Calculated properties

## GaAsO4 in P21/c, no. 14, spin-restricted
r²SCAN+rVV10 results
ΔEf: -1.68 eV per atom
measured: GaAsO4 (P3121): formation enthalpy = -240.6 kcal/mol, or -1.739 eV/atom (298 K)